CsBa2AsCl2 [P-6m2], +2.25% uniaxial strain along [11-20], other dimensions held / MACE-MPA-0 (machine-learned potential) / energy relative to the unstrained cell 2.242 meV/atom / uniaxial stress, positive in tension 0.783 GPa
ordered In₀.₂₅Ga₀.₇₅N [P3m1, trigonal], -3% uniaxial strain along [0001], other dimensions held / PET-OMat-S (machine-learned potential) / energy relative to the unstrained cell 11.68 meV/atom / uniaxial stress, positive in tension -9.886 GPa
ordered Hf₀.₅Zr₀.₅Se₂ [P2₁/m, monoclinic], -1% uniaxial strain along [100] / r2SCAN / energy relative to the unstrained cell 0.639 meV/atom / uniaxial stress, positive in tension -0.832 GPa
ordered Ge₀.₇₅Si₀.₂₅ [R3̄m, rhombohedral], +1% biaxial strain in the (0001) plane / rev-vdW-DF2 / energy relative to the unstrained cell 2.243 meV/atom / mean in-plane stress, positive in tension 1.530 GPa
cubic perovskite PbGeO₃, +1% uniaxial strain along [001] / vdW-DF-cx / energy relative to the unstrained cell 0.761 meV/atom / uniaxial stress, positive in tension 2.000 GPa
Ti4Co5Ni [P4/mmm], +2.4% uniaxial strain along [100], other dimensions held / EAM (force field) / energy relative to the unstrained cell 3.585 meV/atom / uniaxial stress, positive in tension 3.389 GPa
Cd₂HgTe₃ [P3m1, trigonal], +2.25% shear strain between [1-100] and [11-20] / MACE-MPA-0 (machine-learned potential) / energy relative to the unstrained cell 0.869 meV/atom / shear stress 0.336 GPa
VFe3N [P4/mmm], -1% biaxial strain in the (110) plane / LDA (remark: doubtful) / energy relative to the unstrained cell 3.684 meV/atom / mean in-plane stress, positive in tension -5.934 GPa
In₂Ga₂As₃Sb [R3m, rhombohedral], +1.5% uniaxial strain along [0001], other dimensions held / WC / energy relative to the unstrained cell 2.102 meV/atom / uniaxial stress, positive in tension 1.610 GPa
Zn₂Cd₄SeTe₅ [Pmm2, orthorhombic], +2.4% biaxial strain in the (010) plane, other dimensions held / Stillinger-Weber (force field) / energy relative to the unstrained cell 12.00 meV/atom / mean in-plane stress, positive in tension 2.496 GPa
LiYAgP₂ [Pmmm, orthorhombic], -1% uniaxial strain along [010] / PET-MAD-S 1.6 (machine-learned potential) (remark: doubtful: it relaxed to a cell whose proportions differ from the given one's by over 8%) / energy relative to the unstrained cell 0.769 meV/atom / uniaxial stress, positive in tension -1.249 GPa
ordered Si₀.₁₂₅Ge₀.₈₇₅ [Pmm2, orthorhombic], -0.5% biaxial strain in the (001) plane / LDA / energy relative to the unstrained cell 0.625 meV/atom / mean in-plane stress, positive in tension -0.921 GPa
tetragonal PbTiO₃, -0.75% uniaxial strain along [110] / revPBE / energy relative to the unstrained cell 0.433 meV/atom / uniaxial stress, positive in tension -1.254 GPa
Hg2Zn2SeSTe2 [P3m1], +1.5% uniaxial strain along [0001] / CHGNet 0.3.0 (machine-learned potential) / energy relative to the unstrained cell 0.610 meV/atom / uniaxial stress, positive in tension 0.497 GPa
SnGeO4 [Pmn21], -1% biaxial strain in the (010) plane / rigid-ion Morse (force field) / energy relative to the unstrained cell 2.621 meV/atom / mean in-plane stress, positive in tension -3.977 GPa
vacancy-ordered double perovskite Cs₂SnCl₆, +2% biaxial strain in the (001) plane, other dimensions held / PBEsol / energy relative to the unstrained cell 1.946 meV/atom / mean in-plane stress, positive in tension 0.464 GPa
Mn₂ZnAl [P4/mmm, tetragonal], -0.8% uniaxial strain along [001] / PET-OMat-S (machine-learned potential) / energy relative to the unstrained cell 0.465 meV/atom / uniaxial stress, positive in tension -1.380 GPa
CoNiB₂ [P2₁/m, monoclinic], -2.4% uniaxial strain along [001] / PBEsol / energy relative to the unstrained cell 4.913 meV/atom / uniaxial stress, positive in tension -8.645 GPa
alpha-CsCl [Pm-3m], +1.5% biaxial strain in the (001) plane / LAK / energy relative to the unstrained cell 1.993 meV/atom / mean in-plane stress, positive in tension 0.670 GPa
AgCd₂CCl [P4/mmm, tetragonal], +0.75% shear strain between [100] and [001] / MACE-MPA-0 (machine-learned potential) / energy relative to the unstrained cell 0.050 meV/atom / shear stress 0.106 GPa
MoO₂, sheet, +1% biaxial strain in its plane / SevenNet-0 (machine-learned potential) / energy relative to the unstrained cell 1.506 meV/atom / mean in-plane stress, positive in tension 0.850 N/m
LiAgSe [P4/nmm, tetragonal], +2% biaxial strain in the (001) plane / PBEsol / energy relative to the unstrained cell 3.628 meV/atom / mean in-plane stress, positive in tension 1.624 GPa
Sc5Al3N8 [Pm], -2.4% biaxial strain in the (001) plane / PET-OMat-S (machine-learned potential) / energy relative to the unstrained cell 19.73 meV/atom / mean in-plane stress, positive in tension -13.26 GPa
L10 NiFe [P4/mmm], +1% biaxial strain in the (001) plane, other dimensions held / CHGNet 0.3.0 (machine-learned potential) / energy relative to the unstrained cell 1.184 meV/atom / mean in-plane stress, positive in tension 1.669 GPa
Al4PAs2Sb [Pm], +0.8% uniaxial strain along [001] / GFN1-xTB (tight binding) / energy relative to the unstrained cell 0.336 meV/atom / uniaxial stress, positive in tension 0.601 GPa
TiSiO4 [Cmmm], +1% biaxial strain in the (001) plane / PET-OMat-S (machine-learned potential) / energy relative to the unstrained cell 2.355 meV/atom / mean in-plane stress, positive in tension 3.988 GPa
Pt₃Se₄S₂ [R3, rhombohedral], +1% biaxial strain in the (0001) plane / PBE+D3(BJ) / energy relative to the unstrained cell 2.469 meV/atom / mean in-plane stress, positive in tension 2.016 GPa
Na2PdC2 [P-3m1], +2.4% biaxial strain in the (0001) plane, other dimensions held / PBEsol / energy relative to the unstrained cell 3.907 meV/atom / mean in-plane stress, positive in tension 1.444 GPa
ordered In₀.₅Ga₀.₅N [P3m1, trigonal], -4.5% uniaxial strain along [1-100], other dimensions held / MACE-MPA-0 (machine-learned potential) / energy relative to the unstrained cell 17.81 meV/atom / uniaxial stress, positive in tension -9.669 GPa
Mg2AsCl [R3m], -3% biaxial strain in the (0001) plane / PET-OMat-S+D3(BJ) (machine-learned potential) / energy relative to the unstrained cell 14.38 meV/atom / mean in-plane stress, positive in tension -3.074 GPa
HfSnGe₂O₈ [Cmm2, orthorhombic], +0.75% biaxial strain in the (001) plane / MACE-MPA-0+D3(BJ) (machine-learned potential) / energy relative to the unstrained cell 1.202 meV/atom / mean in-plane stress, positive in tension 2.307 GPa
Hf₂ZrSnS₈ [P2/m, monoclinic], +3.6% biaxial strain in the (001) plane / PBE+D3(BJ) / energy relative to the unstrained cell 24.39 meV/atom / mean in-plane stress, positive in tension 4.838 GPa